Computed values

At the r²SCAN level, an O atom (bonded to 2 In and 2 Zn; 3.70 Å from the defect) at an O vacancy (charge +2; the missing O was bonded to 2 In and 2 Zn; nearest metals Zn at 2.3 Å, In at 2.3 Å, In at 2.3 Å, Zn at 2.8 Å and Zn at 3.2 Å) in amorphous phase of In-Ga-Zn-O with 1:1:2 cation stoichiometry (remark: not checked against measurements; a learned potential made the glass; without the cell's charged background, about 0.2 eV higher per unit of positive charge; with the core hole its sign may differ) shows an O 1s binding energy shift without final-state effects, relative to the O average in the defect-free film of 0.23 eV and an O 1s BE shift (initial state only, same atom, defective minus pristine) of 0.20 eV.
At the r²SCAN level, an O atom (bonded to 2 In and 1 Ga; 2.32 Å from the defect) at interstitial H (charge +1; as a hydroxyl; nearest metals Ga at 2.4 Å, Zn at 2.6 Å, In at 2.7 Å, Ga at 3.2 Å and Zn at 3.3 Å) in low-density a-InGaZnO4 (ρ = 4.75 g/cm³) (remark: not checked against measurements; a learned potential made the glass; includes a lasting rearrangement of the glass; without the cell's charged background, about 0.2 eV higher per unit of positive charge; with the core hole its sign may differ) shows an O 1s binding energy shift without final-state effects, relative to the O average in the defect-free film of -0.32 eV and an O 1s BE shift (initial state only, same atom, defective minus pristine) of -0.01 eV.
At the r²SCAN level, an O atom (bonded to 1 In, 1 Ga and 2 Zn; 2.88 Å from the defect) at an O vacancy (charge +2; the missing O was bonded to 2 Ga and 1 Zn; nearest metals Ga at 1.9 Å, Zn at 2.1 Å, Ga at 2.6 Å, Ga at 3.2 Å and Zn at 3.3 Å) in amorphous phase of In-Ga-Zn-O with 1:3:2 cation stoichiometry (remark: not checked against measurements; a learned potential made the glass; without the cell's charged background, about 0.2 eV higher per unit of positive charge; with the core hole its sign may differ) shows an O 1s binding energy shift without final-state effects, relative to the O average in the defect-free film of 0.36 eV and an O 1s BE shift (initial state only, same atom, defective minus pristine) of 0.23 eV.
At the r²SCAN level, an O atom (bonded to 4 Zn; 3.72 Å from the defect) (the higher in shift of 2 such) at an O vacancy (charge +2; the missing O was bonded to 2 Ga and 1 Zn; nearest metals Ga at 2.1 Å, Zn at 2.6 Å, Zn at 3.0 Å, Ga at 3.3 Å and Zn at 3.4 Å) in a-GaZnO (Ga:Zn = 1:5) (remark: not checked against measurements; a learned potential made the glass; without the cell's charged background, about 0.2 eV higher per unit of positive charge; with the core hole its sign may differ) shows an O 1s binding energy shift without final-state effects, relative to the O average in the defect-free film of 0.37 eV and an O 1s BE shift (initial state only, same atom, defective minus pristine) of -0.02 eV.
At the r²SCAN level, an O atom (bonded to 3 Ga; 2.96 Å from the defect) at an O vacancy with one H 2.5 Å away (charge +1; as H on metal; the missing O was bonded to 3 Ga; the metals nearest to the vacant site are Ga at 1.8 Å, Ga at 2.2 Å, Ga at 2.3 Å, Zn at 2.8 Å and Ga at 3.1 Å) in amorphous phase of In-Ga-Zn-O with 1:4:1 cation stoichiometry (remark: not checked against measurements; a learned potential made the glass; without the cell's charged background, about 0.2 eV higher per unit of positive charge; with the core hole its sign may differ) shows an O 1s binding energy shift without final-state effects, relative to the O average in the defect-free film of -0.01 eV and an O 1s BE shift (initial state only, same atom, defective minus pristine) of -0.19 eV.
According to r²SCAN, an O atom (bonded to 1 In and 2 Ga; 3.97 Å from the defect) at interstitial H (charge -1; as a hydroxyl; nearest metals Ga at 2.6 Å, Ga at 2.7 Å, Ga at 2.8 Å, Ga at 2.9 Å and Ga at 3.0 Å) in amorphous In-Ga oxide (In:Ga = 1:5) (remark: not checked against measurements; a learned potential made the glass; metals trap two of the electrons, and in HSE06 such forms are almost never as stable as charge +1; includes a lasting rearrangement of the glass; without the cell's charged background, about 0.2 eV higher per unit of positive charge; with the core hole its sign may differ) has an O 1s binding energy shift without final-state effects, relative to the O average in the defect-free film of -0.03 eV and an O 1s BE shift (initial state only, same atom, defective minus pristine) of 0.01 eV.
According to r²SCAN, an O atom (bonded to 4 Zn; 2.96 Å from the defect) at interstitial H (charge -1; as H on metal; nearest metals Zn at 1.7 Å, Zn at 1.8 Å, Zn at 1.9 Å, Ga at 3.5 Å and In at 3.5 Å) in amorphous In-Ga-Zn oxide (In:Ga:Zn = 2:1:3) (remark: not checked against measurements; a learned potential made the glass; usually not the lowest form at this charge; includes a lasting rearrangement of the glass; without the cell's charged background, about 0.2 eV higher per unit of positive charge; with the core hole its sign may differ) has an O 1s binding energy shift without final-state effects, relative to the O average in the defect-free film of 0.15 eV and an O 1s BE shift (initial state only, same atom, defective minus pristine) of 0.21 eV.
At the r²SCAN level, an O atom (bonded to 2 In and 1 Zn; to 3 In and 1 Zn without the defect; 1.72 Å from the defect) at an O vacancy (charge +2; the missing O was bonded to 2 In, 1 Ga and 1 Zn; nearest metals Zn at 2.3 Å, In at 2.5 Å, In at 2.7 Å, Ga at 2.9 Å and In at 3.1 Å) in amorphous phase of In-Ga-Zn-O with 3:1:1 cation stoichiometry (remark: not checked against measurements; a learned potential made the glass; without the cell's charged background, about 0.2 eV higher per unit of positive charge; with the core hole its sign may differ) shows an O 1s binding energy shift without final-state effects, relative to the O average in the defect-free film of 0.17 eV and an O 1s BE shift (initial state only, same atom, defective minus pristine) of 0.28 eV.
At the r²SCAN level, an O atom (bonded to 2 In and 1 Ga; 2.37 Å from the defect) at an O vacancy holding two H (charge +2; as one H on metal and a hydroxyl; the missing O was bonded to 2 In and 1 Ga; nearest metals Ga at 1.9 Å, In at 2.3 Å, In at 2.4 Å, In at 3.4 Å and Ga at 3.5 Å) in amorphous In-Ga oxide (In:Ga = 1:2) (remark: not checked against measurements; a learned potential made the glass; includes a lasting rearrangement of the glass; without the cell's charged background, about 0.2 eV higher per unit of positive charge; with the core hole its sign may differ) shows an O 1s binding energy shift without final-state effects, relative to the O average in the defect-free film of -0.02 eV and an O 1s BE shift (initial state only, same atom, defective minus pristine) of 0.12 eV.
According to r²SCAN, an O atom (bonded to 3 In and 1 Ga; 3.17 Å from the defect) at an O vacancy holding one H (charge +1; as H on metal; the missing O was bonded to 2 In and 2 Ga; nearest metals Ga at 1.6 Å, In at 2.2 Å, In at 2.3 Å, Ga at 2.6 Å and Ga at 3.6 Å) in amorphous In-Ga oxide (In:Ga = 1:1) (remark: not checked against measurements; a learned potential made the glass; without the cell's charged background, about 0.2 eV higher per unit of positive charge; with the core hole its sign may differ) has an O 1s binding energy shift without final-state effects, relative to the O average in the defect-free film of -0.17 eV and an O 1s BE shift (initial state only, same atom, defective minus pristine) of 0.09 eV.
According to r²SCAN, an O atom (bonded to 3 In and 1 Ga; 3.52 Å from the defect) at an O vacancy holding one H (charge -1; as H on metal; the missing O was bonded to 1 In and 2 Ga; nearest metals In at 1.8 Å, Ga at 1.8 Å, Ga at 2.4 Å, Zn at 2.8 Å and In at 2.9 Å) in amorphous phase of In-Ga-Zn-O with 2:3:1 cation stoichiometry (remark: not checked against measurements; a learned potential made the glass; metals trap two of the electrons, and in HSE06 such forms are almost never as stable as charge +1; without the cell's charged background, about 0.2 eV higher per unit of positive charge; with the core hole its sign may differ) has an O 1s binding energy shift without final-state effects, relative to the O average in the defect-free film of -0.42 eV and an O 1s BE shift (initial state only, same atom, defective minus pristine) of -0.33 eV.
At the r²SCAN level, an O atom (bonded to 3 Ga; 3.33 Å from the defect) at interstitial H (charge +1; as a hydroxyl; nearest metals Ga at 2.3 Å, Zn at 2.4 Å, Zn at 2.8 Å, Ga at 3.0 Å and Ga at 3.3 Å) in a-GaZnO (Ga:Zn = 5:1) (remark: not checked against measurements; a learned potential made the glass; without the cell's charged background, about 0.2 eV higher per unit of positive charge; with the core hole its sign may differ) shows an O 1s binding energy shift without final-state effects, relative to the O average in the defect-free film of 0.30 eV and an O 1s BE shift (initial state only, same atom, defective minus pristine) of 0.08 eV.